Simulation summary

With LAK on r2SCAN geometries, we obtain for an O atom (bonded to 4 In; 3.15 Å from the defect) at an O vacancy holding one H (charge -1; as H on metal; the missing O was bonded to 3 In; nearest metals In at 1.8 Å, In at 2.1 Å, In at 2.7 Å, In at 3.5 Å and In at 3.6 Å) in amorphous oxide of In and Zn in the atomic ratio 2:1 (remark: such values missed their lab check; a learned potential made the glass; it may ionize in a larger cell; metals trap two of the electrons, and in HSE06 such forms are almost never as stable as charge +1) a C_Q(¹⁷O) of 3.14 MHz.
With LAK on r2SCAN geometries, we obtain for an O atom (bonded to 1 In, 1 Ga and 1 Zn; 1.63 Å from the defect) at interstitial H (charge +1; as a hydroxyl; nearest metals Ga at 2.6 Å, Zn at 2.6 Å, In at 2.7 Å, In at 2.7 Å and In at 2.7 Å) in amorphous 2:3:1 indium-gallium-zinc oxide (remark: such values missed their lab check; a learned potential made the glass; the structure isn't a minimum in HSE06; includes a lasting rearrangement of the glass) a C_Q(¹⁷O) of -4.21 MHz.